Within r2SCAN meta-GGA, the Σ5 (310)[001] symmetric tilt coincidence-site-lattice boundary in CsCl-type RuAl with Co occupying the Ru site (most open Ru substitutional site, solute coverage 1/0.84 nm⁻²) (remark: not checked against measurements) is found to have a bulk-to-segregation-site energy difference for the solute, substitutional in bulk RuAl as reference (negative = exothermic segregation) of -0.14 eV.